HSE06 run on Zn3Rh2MgSi2 in #156 finished: density of states within about 0.2 eV of the Fermi level = 0.156 states/eV per atom